interstitial nitrogen near the interface of SiO$_{2}$ on Si$_{3}$N$_{4}$, 1.7 Å into the amorphous SiO2 from interface 1, bonded to 3 Si at charge +1, bonded to 2 Si at charge -3
functional: hybrid DFT (HSE06)
remark: one site in one model; includes a wider rearrangement of the stack; the defect moves or rebonds away from this site; not converged with the cell's size; its depth differs with its charge; this method missed its lab check
ε(-1/-3) − E$_{VBM}$, a-SiO$_{2}$: 4.23 eV
E$_{C}$ − E$_{t}$ (-1/-3, a-SiO$_{2}$): 3.25 eV

gaseous GaMe2(dmp), name: (3-dimethylaminopropyl)dimethylgallium
functional: G0W0@ωB97X-D3(BJ)//ωB97X-D3(BJ)
remark: not checked against measurements
E$_{B}$ of occupied level 14 (numbered from the HOMO, degenerate levels grouped): 17.0 eV
E$_{B}$ of occupied level 15 (numbered from the HOMO, degenerate levels grouped): 18.9 eV
E$_{B}$ of occupied level 16 (numbered from the HOMO, degenerate levels grouped): 20.5 eV
E$_{B}$ of occupied level 17 (numbered from the HOMO, degenerate levels grouped): 20.9 eV
E$_{B}$ of occupied level 18 (numbered from the HOMO, degenerate levels grouped): 21.2 eV
E$_{B}$ of occupied level 19 (numbered from the HOMO, degenerate levels grouped): 22.1 eV

gaseous Zn(NMe2), name: (dimethylamido)zinc
functional: CCSD(T)//ωB97X-D3(BJ)
remark: not checked against measurements; the ion is at best metastable
adiabatic IE: 7.38 eV

unfunctionalized GaN(10$\bar{1}$0), ordered monolayer of the amine C8H19N (R-NH2 → RNH2*, R = octyl), 2.43 molecules per nm², 2 per cell
functional: r2SCAN+rVV10 on rev-vdW-DF2 geometries
remark: this kind of calculation missed its lab check; such changes were mostly too negative; protons moved, so the layer isn't quite the equation's product
surface-dipole contribution to the work function change on coating (vacuum-level step, no band bending): -0.84 eV

amorphous Ga-Zn mixed oxide with a molar Ga-to-Zn ratio of 2:1, Ga atom (with a share of the trapped electrons; neighbours O at 1.90, 1.92 and 1.93 Å; nearest metal Ga at 2.42 Å; 1.61 Å from the defect) at an O vacancy with one H 3.6 Å away (charge -1; as H on metal; the missing O was bonded to 2 Ga and 1 Zn; the metals nearest to the vacant site are Ga at 1.5 Å, Ga at 1.6 Å, Zn at 2.1 Å, Ga at 3.2 Å and Ga at 3.2 Å)
functional: HSE06 ΔSCF on r2SCAN geometries
remark: not checked against measurements; a learned potential made the glass; metals trap two of the electrons; includes a lasting rearrangement of the glass; without the cell's charged background, about 0.2 eV higher per unit of positive charge
Ga 2p core-level binding energy shift relative to the Ga average in the defect-free film: -0.59 eV

amorphous Ru$_{50}$Ti$_{50}$ (a-Ru$_{50}$Ti$_{50}$), melt-quenched
functional: DFT-PBEsol
remark: a learned potential made the glass
electronic DOS N(ε$_{F}$) per atom: 0.82 states/(eV atom)

m-Hf$_{0.5}$Zr$_{0.5}$O$_{2}$ (110) slab in vacuum (P21/c, 8 cation layers), Hf and Zr in alternate planes, with 1 × (3 O replaced by 2 N) on each face per 38 Å² cell
functional: r2SCAN+rVV10
remark: not checked against measurements
surface energy σ (mean of both faces, relative to the crystal and free NH3 and H2O at 0 K): 3.93 J m⁻²
relative energy ΔE with the bulk m-phase (P21/c) and isolated NH$_{3}$ and H$_{2}$O at 0 K as reference states: 1171.6 meV per cation
energy of the parent bulk crystal relative to the bulk monoclinic (P21/c) phase: 0.4 meV per cation
total energy change from the clean film per replacement of 3 O by 2 N, with NH$_{3}$ uptake and H$_{2}$O release (exothermic if negative): 5.068 eV
size of the vacuum-level shift from one face to the other: 0.31 eV
ionisation energy change ΔIE from the bare film (bulk band-edge reference, two-face average): -0.16 eV

bilayer of GaSe-type GaInS2 (S-In-Ga-S from the bottom) on SnS2 in AbC BccB stacking, sites lettered from the bottom, anions in capitals, strained to a common lattice
functional: optB86b-vdW
remark: not checked against measurements
energy relative to AbC AbbA stacking: 1.22 meV per unit cell
vdW gap d$_{vdW}$ (atomic plane to atomic plane): 3.007 angstrom
electrostatic potential difference (vacuum above minus vacuum below): 401.8 mV
rigid-layer shear mode frequency: 16.6 cm-1
rigid-layer LBM frequency: 31.1 cm-1

O vacancy near the interface of HfO2/SiO2 on Si(001) (model 2), 0.6 Å into the amorphous SiO2 from interface 3, the second interface of SiO2 with HfO2, at a site bonded to 1 Hf + 1 Si
functional: DFT (r2SCAN)
remark: one site in one model; a nearby site is lower; a lower state of another sort isn't counted; the same calculation in HSE06 missed its lab check
defect effective U parameter centered on charge state +1: 0.12 eV

w-aluminum nitride, (Sc$_{Al}$ + C$_{N}$) complex, charge 0, spin 1/2, about C3v symmetry, nucleus: Sc with 3 N at 2.04 to 2.05 Å and 1 C at 2.12 Å, part of the defect, 2.12 Å from the atom with the most spin
functional: hybrid DFT (HSE06)
remark: transition-metal guests' couplings missed their lab check
isotropic ⁴⁵Sc hyperfine coupling constant A$_{iso}$: 299 MHz
b(⁴⁵Sc) (where A$_{∥}$ = a + 2b): 32.1 MHz

Rh(CH$_{2}$CHCH$_{2}$)$_{3}$* dissociation into Rh(CH$_{2}$CHCH$_{2}$)$_{2}$* and CH$_{2}$CHCH$_{2}$* on O-precovered Rh(111) (10.2 O/nm²), 1.57 nm² cell
functional: optB88-vdW//rev-vdW-DF2
remark: the same calculation in rev-vdW-DF2 missed its lab check on clean surfaces' barriers; an adsorbed state may be short-lived; the path may rise further; only an estimate, as no saddle converged
E$_{a}$ from the adsorbed reactant: 0.25 eV

a single Sn adatom on monolayer 1T-PtS2
functional: transition-state theory on rev-vdW-DF2 with r2SCAN+rVV10's prefactor
remark: the same calculation in r2SCAN+rVV10 missed its lab check on barriers; only a scale, as the barrier is under 3 kT
k$_{hop}$ per path along the easiest direction (T = 100 °C): 2.3e+11 s⁻¹
k$_{hop}$ per path along the easiest direction (T = 250 °C): 4.8e+11 s⁻¹
k$_{hop}$ per path along the easiest direction (T = 400 °C): 7.2e+11 s⁻¹

reaction Mo((CH3)3CN)2(N(CH3)2)2* → Mo((CH3)3CN)2(CH3NCH2)(N(CH3)2)* + H* on Mo(321) precovered with 1.8 (CH3)3CN per nm², 1.67 nm² cell
functional: harmonic transition-state theory on optB88-vdW//rev-vdW-DF2
remark: the same calculation in rev-vdW-DF2 missed its lab check on clean surfaces' barriers; may be too fast, as any rise to the separated fragments isn't counted
log10 of the reactive sticking probability at 300 °C, assuming no blocking by the layer: 0.0

[Au(C$_{2}$H$_{8}$N$_{2}$)$_{2}$]³⁺ dissolved in water, square planar, singlet, ligand bound by 4 amine N; ligand, in any protonation state: ethylenediamine
functional: B3LYP-D4/C-PCM with no outer waters
highest ν$_{harm}$: 3498 cm-1

amorphous In-Zn mixed oxide with a molar In-to-Zn ratio of 1:3, Zn atom (bonded to 4 O; 3.39 Å from the defect) at an O vacancy holding one H (charge -1; as H on metal; the missing O was bonded to 2 In and 1 Zn; nearest metals Zn at 1.9 Å, In at 2.1 Å, In at 2.2 Å, Zn at 2.6 Å and Zn at 2.9 Å)
functional: DFT (r2SCAN)
remark: such values missed their lab check; a learned potential made the glass; it may ionize in a larger cell; metals trap two of the electrons, and in HSE06 such forms are almost never as stable as charge +1
⁶⁷Zn C_Q: 10.7 MHz
quadrupolar asymmetry parameter η$_{Q}$: 0.88

Ta diffusion along the coincidence interface of Cu(111) with β-Si$_{3}$N$_{4}$(0001), matched at 9:1 surface cells, rotated by 0°, Si3N4 strained by -0.3% and -0.3%
functional: RPBE
remark: the same calculation in r2SCAN missed its lab check; an idealized interface
Ta_Cu–V_Cu pair migration barrier along [$\bar{1}$01]: 1.09 eV
Ta_Cu–V_Cu pair migration barrier along [1$\bar{2}$1]: 1.09 eV
migration activation energy E$_{m}$ of interstitial(cy) Ta parallel to [$\bar{1}$01]: 1.36 eV
migration activation energy E$_{m}$ of interstitial(cy) Ta parallel to [1$\bar{2}$1]: 1.36 eV

the aqueous cleavage of the Ti-O bond of Ti(OH)3-OTi(OH)3 (a cluster model of TiO2) by Cl⁻, 3 further explicit waters, etchant at 1 mol/L, a path on which the metal first binds the new group
functional: ωB97M-V/SMD//B3LYP-D4
remark: this method missed its lab check; the metal has fewer neighbors than in many solids, so may react far more easily than its film; the metal may hold too few waters; ωB97M-V's barriers on metals are below measured ones; forms with a further bridge, which can be much lower, were left out
gas-phase electronic term ΔE‡_gas of the Gibbs energy of activation at 25 °C: 102.5 kJ mol⁻¹
continuum solvation correction ΔΔG_solv to the free-energy barrier at 25 °C: -65.6 kJ mol⁻¹
ZPE contribution to ΔG‡ at 25 °C: 7.0 kJ mol⁻¹
thermal enthalpy contribution to the Gibbs free energy of activation at 25 °C: -2.2 kJ mol⁻¹
entropy term (-TΔS) of the free energy barrier at 25 °C: 6.6 kJ mol⁻¹

fluorosilicate glass (SiOF) with 7% F (modelled as Si36F8O68), reaction Si-O + H2S → Si-SH + H-O of one molecule with one Si-O bond, at one 1.59 Å bond picked as typical, with the attacked Si bonded to 1 F and 3 O, and the leaving O to 2 Si at an angle of 153° to the bond
functional: r2SCAN on r2SCAN+rVV10 geometries
remark: the same calculation in r2SCAN+rVV10 missed its lab check on reaction energies; the glass is a bond-switching model; the attacked bond doesn't fully break
net reaction energy E$_{rxn}$ (reference: molecule in vacuum and empty glass matrix, negative values favorable): 1.65 eV

homogeneous gas reaction in which Co(CO)$_{3}$ oxidatively adds CH$_{3}$OH to afford CoH(CH$_{3}$O)(CO)$_{3}$
functional: transition-state theory with Eckart tunneling on CCSD(T)//ωB97X-D3(BJ)
remark: the same calculation in ωB97M-V missed its lab check on rates; a large T1 diagnostic; may be far slower at low pressure; its basis overbinds saddles with such heavy atoms, so the barrier is probably too low
common logarithm of the high-pressure limiting rate coefficient in cm³ molecule⁻¹ s⁻¹ at 100 °C: -22.1
common logarithm of the high-pressure limiting rate coefficient in cm³ molecule⁻¹ s⁻¹ at 200 °C: -20.3
common logarithm of the high-pressure limiting rate coefficient in cm³ molecule⁻¹ s⁻¹ at 300 °C: -19.1
common logarithm of the high-pressure limiting rate coefficient in cm³ molecule⁻¹ s⁻¹ at 400 °C: -18.3

bare (111)-oriented platinum surface, ordered monolayer of the carboxylic acid C19H38O2 (R-COOH → RCOO* + ½ H2, R = octadecyl), 4.28 molecules per nm², 2 per cell
functional: rev-vdW-DF2
N$_{gauche}$ in the tails: 0 per cell
average number of bonds to the surface: 2 per molecule
average O–Pt bond length (molecule–surface): 2.12 angstrom

GaSb (gallium antimonide) (space group F$\bar{4}$3m), in uniaxial strain normal to (110), lateral lattice held
functional: RPBE
true tensile stress σ at ε = 18%: 7.84 GPa
true tensile stress σ at ε = 21%: 8.15 GPa
true tensile stress σ at ε = 24%: 8.20 GPa
true tensile stress σ at ε = 27%: 8.09 GPa
true tensile stress σ at ε = 30%: 7.85 GPa

gas-phase ligand-exchange reaction Ga(CH$_{3}$)$_{3}$ + SiF$_{4}$ → Ga(CH$_{3}$)$_{2}$F + SiF$_{3}$CH$_{3}$
functional: PW6B95-D3(BJ)//ωB97X-D3(BJ)
remark: not checked against measurements
H(products) − H(reactants) at 298 K: -4.8 kJ mol⁻¹

amorphous Si$_{40}$O$_{70}$ cell representing SiOₓ at x = 1.75, reaction Si-Si + HCl → Si-Cl + H-Si of one molecule with one Si-Si bond, mean over 3 typical bonds
functional: rev-vdW-DF2 on r2SCAN+rVV10 geometries
remark: barely checked against measurements; the glass is a bond-switching model; probably about 0.2 eV too low, to judge by coupled cluster on molecules; many such bonds gave no path
energy of the transition state with respect to the separated reactants (free molecule and glass): 1.61 eV
E$_{act}$ with respect to the molecule's most favorable state next to the bond: 1.80 eV

monoclinic zirconia (space group P2$_{1}$/c), (Y$_{Zr}$ + F$_{O}$) complex, charge +1, spin 1/2, on the O site with 3 Zr at a mean 2.09 Å, about C1 symmetry, nucleus: Zr with 7 O at 2.05 to 2.28 Å, 2.18 Å from the atom with the most spin
functional: PBEsol on HSE06 geometries
remark: the isotropic part is numerically unsure by about 3 MHz; the isotropic part lacks core polarization
isotropic hyperfine parameter a for zirconium-91: 7.37 MHz